Calculated properties

When Ag3 Al2 In1 Se6 (space group I2_12_12_1) is calculated with r2SCAN, the calculated E_g is 1.20 eV.
When Cl2 F1 La1 (space group R3m) (at p = 2 GPa) is calculated with r2SCAN+D3(BJ) (remark: doubtful: two programs disagree under rev-vdW-DF2), the calculated E_g is 4.65 eV.
When C4H4As8 (space group P2_1/c) (at p = 8 GPa) is calculated with PBEsol (remark: doubtful: it relaxed to a cell whose proportions differ from the given one's by over 8%), the calculated E_g is 0.00 eV.
When Ga1 Hg2 Na1 S4 (space group I-42m) is calculated with HSE06, the calculated E_g is 1.76 eV.
We ran DD-r2SCANH on monoclinic tetrathiafulvalene (C6H4S4) (at p = 6 GPa) and found that its calculated E_g is 2.06 eV.
We ran HSE06 on Co1 Pt2 Zn1 (space group P4mm) and found that its calculated E_g is 0.00 eV.
When Ag1 Cu7 (space group P-6m2) (at p = 6 GPa) is calculated with PBEsol, the calculated E_g is 0.00 eV.
When Ir5 Pd1 (space group P4/mmm) is calculated with HSE06, the calculated E_g is 0.00 eV.
We ran HISS+SOC on CBrN (space group R3m) and found that its calculated E_g is 7.36 eV.
We ran PBEsol on Ca4Cu8PbGeAs6 (space group I-42m) and found that its calculated E_g is 0.00 eV.
We ran r2SCAN on In1 Sc2 (space group I4/mmm) and found that its calculated E_g is 0.00 eV.
When As1 Ga2 In2 N3 (space group Pm) is calculated with r2SCAN, the calculated E_g is 0.00 eV.
When C2H3AgClN (space group P21/m) (at 1.5 GPa) is calculated with HSE06+D3, the calculated E_g is 4.44 eV.
When Cr1 F6 (space group R-3) is calculated with mBEEF, the calculated E_g is 1.92 eV.
When As2 In5 P2 Sb1 (space group C2) is calculated with r2SCAN, the calculated E_g is 0.37 eV.
When Br4 Cs1 Li2 Rb1 (space group Imm2) is calculated with HSE06, the calculated E_g is 5.31 eV.